DFT results

With DFT (LDA), we obtain for a 2D form of orthorhombic cadmium tin oxide CdSn7O8 (Pmm2) (2 monolayers) an energy of cleavage of 0.6 J m-2.
With r2SCAN+rVV10, we obtain for Cd(Si) in CdI2-type SiS2 (site fraction 1/9) a computed max. energy gap near E_F of 1.222 eV and a computed HOMO-LUMO energy gap ΔE_HL of 0.000 eV.
With vdW-DF-cx, we obtain for rhombohedral zirconium nitride Zr3N (R-3c) a mean density of states in a window of roughly ±0.2 eV centred on E_F of 0.823 states/eV per atom.
Calculations on monoclinic HfZrSnS2Te3Se (Cm) with DFT-PBEsol (remark: doubtful: it includes the strain energy of another functional's geometry) yield a ΔH_f of -0.8 eV atom⁻¹.
With DFT-PBEsol, we obtain for monoclinic ordered Ba2Sn0.5Ge0.5O4 (Pm) a ΔH_f of -2.4 eV atom⁻¹.
Calculations on Ag(Au) in tetragonal Ca-Au-Bi compound Ca4AuBi3 (P4/mmm) (site fraction 1/4) with DFT (r2SCAN) yield a unit cell dimension a of 5.316 Å, a lattice parameter c of 8.241 Å, a mean dopant-site bond length (CN = 8) of 3.331 Å and a relative change in mean atomic volume of 0.221 %.
Calculations on Ru(In)^× in orthorhombic ruthenium indium bismuth oxide RuIn2BiO8 (Cmmm) (supercell of 24 atoms) with DFT (r2SCAN) (remark: doubtful) yield a mean density of states in a window of roughly ±0.4 eV centred on E_F of 0.197 states/eV per atom and an electron spin polarization in an energy window around E_F of -21.70 %.
With r2SCAN+SOC, we obtain for the tetragonal titanium ruthenium silicide TiRu5Si4 (110) surface (P4/mmm) (4.2 Å slab) a work function of 4.6 eV.